Simulation summary

With DFT-PBEsol, we obtain for Sr3CaSe8 (P2) a longitudinal speed of sound in a polycrystal of 3.742 km/s, a transverse speed of sound in a polycrystal of 1.975 km/s and an elastic Debye temperature of 218.6 K.